Computed values

orthorhombic BaInSi₂Ge (Imm2, #44), cell parameters taken from BaInGa₂Ge
functional: HSEsol
calculated electronic band gap: 0.00 eV

trigonal boron monoselenide (BSe) (P-3m1, #164)
functional: optPBE-vdW
volume: 17.1 Å³/atom

cubic BaSrAuSb (F-43m, #216)
functional: DFT (r2SCAN)
E_f: -1.08 eV per atom

monoclinic ScAgIn (Pm, #6)
functional: DFT (r2SCAN)
average DOS within approximately ±0.4 eV of the Fermi level: 0.659 states/eV per atom